Calculated properties

crystal  space group  case  theory  calculated bandgap [eV]  expt.
orthorhombic Ag1 Cs2 Ta1 Te4  Fddd  start: r²SCAN  GW (G₀W₀@r²SCAN)  2.75  -
cubic Fe2 Na1 O8 Rh3  P4₃32  -  r²SCAN+U  1.03  -
hexagonal Ag3 Au2 Ba1  P6/mmm  -  r2SCAN  0.00  -
orthorhombic O2 W1  Pbcn  -  HSE06  0.00  -
trigonal Mg3 Se4  P-3m1  -  r²SCAN+rVV10  1.27  -
monoclinic Ge1 Sb1 Te3  Pc  -  HSE06  1.71  -
orthorhombic F7 O1 P1  Amm2  -  HSE06  6.26  -
orthorhombic B2 Mg1 O8 Si2  Pnma  -  HSE06  7.62  -
wurtzite AlN  -  -  an optimally tuned hybrid  6.48  band gap = 6.2 eV (wurtzite, 300 K, direct)
GaAlN2  Pmc21  -  HSE06  4.42  -
orthorhombic Cs4 Fe1 O6 Sb1  Amm2  -  r²SCAN+U  2.87  -
orthorhombic Ba1 F1 H2 Na1  Pnma  -  HSE06  4.14  -